DFT results

HfMoS2Te2 (P-3m1) was studied in rVV10, where its lowest optical phonon at the zone centre (negative if imaginary) equals 30.35 cm⁻¹.
Within DFT (PBEsol), Ga$_{2}$Sc$_{2}$AlN$_{5}$ (R3m, rhombohedral) is found to have a lowest optical phonon at the zone centre (negative if imaginary) of 101.0 cm⁻¹, a mean electronic relative permittivity of 9.097 and a long-wavelength refractive index (mean over directions) of 3.016.
AgGa$_{2}$PTe$_{2}$ (I-4m2, tetragonal) was studied in DFT (PBEsol), where its lowest optical phonon at the zone centre (negative if imaginary) equals 27.08 cm⁻¹.
Within DFT-LDA, Ba$_{2}$TiGeO$_{6}$ (Fm-3m, cubic) is found to have a lowest optical phonon at the zone centre (negative if imaginary) of 143.4 cm⁻¹.
Within DFT (PBEsol), Al6N5As (P31m) is found to have a lowest optical phonon at the zone centre (negative if imaginary) of 168.5 cm⁻¹, a mean electronic relative permittivity of 5.879, a long-wavelength refractive index (mean over directions) of 2.425 and a birefringence (extraordinary less ordinary index) of 0.091.
Within DFT (PBEsol), LuLi5F8 (I-4m2) is found to have a lowest optical phonon at the zone centre (negative if imaginary) of 73.39 cm⁻¹, a mean electronic relative permittivity of 2.243, a long-wavelength refractive index (mean over directions) of 1.498 and a birefringence (extraordinary less ordinary index) of 0.002.
Within PET-OMAD-S (machine-learned potential), InSnSb (P63mc) (+2.4% uniaxial strain along [0001], other dimensions held) is found to have a lowest optical phonon at the zone centre (negative if imaginary) of 44.27 cm⁻¹.
Within r2SCAN meta-GGA, Zr$_{5}$In$_{3}$ (Cmmm, orthorhombic) is found to have a lowest optical phonon at the zone centre (negative if imaginary) of 17.55 cm⁻¹.
Within rVV10, vanadium ditelluride (P-3m1, trigonal) (keeping the SnTe$_{2}$ lattice) is found to have a lowest optical phonon at the zone centre (negative if imaginary) of 60.13 cm⁻¹.
Within HSE06 hybrid DFT, CaYTiPt$_{2}$ (I-4m2, tetragonal) is found to have a lowest optical phonon at the zone centre (negative if imaginary) of 72.56 cm⁻¹.
Sc$_{2}$O$_{2}$Se (P-3m1, trigonal) (uniaxially strained by -2% along [0001]) was studied in r2SCAN meta-GGA, where its lowest optical phonon at the zone centre (negative if imaginary) equals 159.1 cm⁻¹.
lithium peroxide (P-62m, hexagonal) (P = 3 GPa) was studied in DFT (PBEsol), where its lowest optical phonon at the zone centre (negative if imaginary) equals 126.4 cm⁻¹, its mean lattice thermal conductivity at 300 K equals 9.063 W/(m K), its lattice thermal conductivity across the c axis at 300 K equals 8.258 W/(m K), its lattice thermal conductivity along the c axis at 300 K equals 10.67 W/(m K) and its mean lattice thermal conductivity at 300 K with a single isotope of each element equals 9.109 W/(m K).
La$_{2}$Ni$_{3}$Ge (P-6m2, hexagonal) ((0001) plane strained biaxially by -1%) was studied in DFT (PBEsol), where its lowest optical phonon at the zone centre (negative if imaginary) equals 75.86 cm⁻¹.
Within r2SCAN+D3(BJ), cadmium cyanamide (R-3m, rhombohedral) ([11-20], [1-100] shear strain component = +2.4%) is found to have a lowest optical phonon at the zone centre (negative if imaginary) of 195.6 cm⁻¹, a mean electronic relative permittivity of 4.153 and a long-wavelength refractive index (mean over directions) of 2.038.
Within r2SCAN meta-GGA, potassium hexafluoroiodate (R-3, rhombohedral) is found to have a lowest optical phonon at the zone centre (negative if imaginary) of -97.81 cm⁻¹, a mean electronic relative permittivity of 2.387, a long-wavelength refractive index (mean over directions) of 1.545 and a birefringence (extraordinary less ordinary index) of 0.032.
Within DFT (PBEsol), MnRhF$_{6}$ (R-3, rhombohedral) (keeping the CoRhF$_{6}$ lattice) is found to have a lowest optical phonon at the zone centre (negative if imaginary) of 119.0 cm⁻¹.